First-principles data

Calculations on Mo on Ge's site in Be2Ge2As3P in C2 with the study of a defect in HSE06 (in r²SCAN's lattice) yield an E_A − E_VBM of the defect (HSE06) of 1.15 eV and a distance of the deepest charge transition level from the closer band edge, calculated with HSE06 of 0.17 eV.